DFT results

## In7P3AsSb3 [Cm, no. 8], neutral phosphorus antisite on the indium site (P_In) (site 6 of 7), 42-atom cell, chemical potentials of the pure elements
PBEsol results
ΔEf: 2.03 eV

## TaSnS3Se [P3m1, no. 156], neutral vacancy on the sulfur sublattice (V_S) (site 1 of 3), 24-atom cell, chemical potentials of the pure elements
HSE06+D3(BJ) results
remark: doubtful: it includes the strain energy of another functional's geometry
ΔEf: 3.08 eV

## TiSnS2Se2 [P3m1, no. 156], neutral vacancy on the titanium sublattice (V_Ti) (site 2 of 2), 48-atom cell, chemical potentials of the pure elements
PET-OMAD-S+D3(BJ) (machine-learned potential) results
remark: doubtful: the cell, or its vacuum, may be too small for this result
ΔEf: 5.75 eV

## La2Pt3AuAl4 [P-4m2, no. 115], neutral lanthanum self-interstitial (La_i), 40-atom cell, chemical potentials of the pure elements
PET-OMat-S (machine-learned potential) results
ΔEf: 1.81 eV

## Cd2Hg5Te7 [I-4m2, no. 119], neutral vacancy on the mercury sublattice (V_Hg) (site 3 of 3), 28-atom cell, chemical potentials of the pure elements
SevenNet-l3i5 (machine-learned potential) results
ΔEf: 0.94 eV

## NaNpCO5 [Pmn2_1, no. 31], neutral vacancy on the oxygen sublattice (V_O) (site 1 of 4), 32-atom cell, chemical potentials of the pure elements
HSE06 results
remark: doubtful: it includes the strain energy of another functional's geometry
ΔEf: 4.48 eV

## Sr2AlBiO6 [P2_1/c, no. 14], neutral vacancy on the bismuth sublattice (V_Bi), 40-atom cell, chemical potentials of the pure elements
PBEsol+D3 results
remark: doubtful: it includes the strain energy of another functional's geometry
ΔEf: 8.66 eV

## Cd3HgSe3Te [P3m1], neutral Cd interstitial, 32-atom cell, from the pure elements
SOGGA results
remark: doubtful: it includes the strain energy of another functional's geometry
ΔEf: 0.54 eV

## YHf5N6 [C2/m, no. 12], neutral vacancy on the hafnium sublattice (V_Hf) (site 2 of 3), 36-atom cell, chemical potentials of the pure elements
r²SCAN results
remark: doubtful
ΔEf: 1.48 eV

## Cd4SSeTe2 [P-4m2, no. 115], neutral tellurium antisite on the selenium site (Te_Se), 32-atom cell, chemical potentials of the pure elements
WC results
remark: doubtful: it includes the strain energy of another functional's geometry
ΔEf: 0.42 eV

## MgCd2Zn4Te7 [R3m], neutral Mg interstitial, 42-atom cell, from the pure elements
PBEsol results
ΔEf: 0.98 eV

## Ba2Pd6SiAs [R-3m, no. 166], neutral vacancy on the barium sublattice (V_Ba), 30-atom cell, chemical potentials of the pure elements
r²SCAN results
remark: doubtful
ΔEf: 3.65 eV